With HSE06, we obtain for SrTiF₅ (C2/c) (remark: without LO-TO splitting) a highest Γ-point phonon frequency of 575 1/cm.
With PBEsol, we obtain for Sr₃VPO₈ (R3m) (5 GPa) (remark: without LO-TO splitting) a highest Γ-point phonon frequency of 1027 1/cm.
Calculations on ordered Mn₂RuAl₁.₅Ga₁.₅ (I4/mmm) with r2SCAN yield a net magnetic moment μ of 1.06 μB per atom.
With PBEsol, we obtain for IrPt₇ (Fm3̄m) a cell volume per atom of 14.9 Å3/atom.
Calculations on Ta₂Co (I4/mcm) ((001) plane strained biaxially by -1%) with LDA yield a near-Fermi-level density of states (DOS, window half-width ≈ 0.2 eV) of 0.840 states/eV per atom.
With PBEsol, we obtain for Cs2RbMg3H9 (R-3m) (-3% uniaxial strain along [11-20]) a cell volume per atom of 15.3 Å3/atom.
With vdW-DF3-opt1, we obtain for Si₂CGe (P3m1) (+2.4% biaxial strain parallel to (0001), zero out-of-plane strain) a near-Fermi-level density of states (DOS, window half-width ≈ 0.2 eV) of 0.191 states/eV per atom, a ⟨v_F⟩ of 4.168 10⁵ m/s, an elastic strain energy of 12.34 meV/atom and a mean biaxial stress (tension positive) of 5.329 GPa.
With HSE06, we obtain for Pt₂CuAl (Pmmm) a near-Fermi-level density of states (DOS, window half-width ≈ 0.2 eV) of 0.174 states/eV per atom and a ⟨v_F⟩ of 12.10 10⁵ m/s.